Calculated properties

Within DFT-PBEsol, Al1 Fe1 Ru1 Ta1(110) (F-43m, #216) (slab thickness = 4.2 Å) is found to have a net magnetic moment of 0.10 μB per atom.
Within SOGGA, Pb4 Se1 Sn1 Te4(11-20) (R-3m, #166) (slab thickness = 4.5 Å) is found to have an ionization potential of 4.63 eV.
Within OFR2, Sc1 Zn2 Zr1(110) (Fm-3m, #225) (slab thickness = 11.6 Å) is found to have a density of states within about 0.2 eV of the Fermi level of 0.906 states/eV per atom.
Within DFT-HSE06, Rb1 Sb1 Te2 (R-3m, #166) is found to have a computed widest gap near the Fermi level of 1.141 eV and a computed gap between filled and empty levels of 1.141 eV.
ordered Ta0.5Nb1.5C (Pmn21, #31) was studied in DFT (LDA) (remark: doubtful: it includes the strain energy of another functional's geometry), where its formation energy equals -0.59 eV per atom.
As2 Ba1 Ir1 Ni1(100) (I-4m2, #119) (slab thickness = 6.0 Å) was studied in DFT-HSE06, where its density of states within about 0.2 eV of the Fermi level equals 0.230 states/eV per atom.
Within DFT-r2SCAN, a neutral Y-on-Sc antisite in YScAl2N4 (C2/m) (32-atom cell) is found to have a mean outward shift of the defect site's first shell of neighbours of 0.082 Å and a largest shift of a host atom of 0.118 Å.
Within DFT-HSE06, spinel MgGa2O4 (Fd-3m) is found to have a formation energy of -2.27 eV per atom.
Within optPBE-vdW, a slab cut parallel to the (100) plane of Ni5 Pt4 (film thickness ~8 Å, {110}-oriented with respect to the parent cubic axes, Fe in place of the outermost Ni) is found to have a net magnetic moment of 1.02 μB per atom.
A slab cut parallel to the (0001) plane of Co1 Rh2 (film thickness ~13 Å, {111}-oriented with respect to the parent cubic axes, Ru in place of the outermost Rh) was studied in MS-PBEl, where its net magnetic moment equals 0.59 μB per atom.
Within DFT-PBEsol, neutral B at an interstitial site (B_i) in Mo2 Ta1 (P-3m1, #164) (36-atom supercell) is found to have a density of states within about 0.4 eV of the Fermi level of 0.537 states/eV per atom.
Within DFT-PBEsol, Ge on the Nb site (GeNb) in niobium oxide arsenate (P4/n, #85) (substituted fraction x = 1/8) is found to have a net spin moment of the cell of 1 μB and a largest spin moment on one atom of 0.691 μB.